A neutral copper vacancy in Cu₃BiS₄ (I-42m, #121) (2b position, fractional coordinates (0, 0, 0.5), copper-rich conditions) was studied in r²SCAN, where its energy of formation with atoms fixed at their unrelaxed positions equals 1.54 eV and its change in net magnetisation equals 0.0 μ_B.
A neutral copper vacancy in CuNiBa₂P₂ (P-6m2, #187) (at the Cu-rich extreme) was studied in r²SCAN, where its energy of formation with atoms fixed at their unrelaxed positions equals 1.17 eV and its change in net magnetisation equals 0.0 μ_B.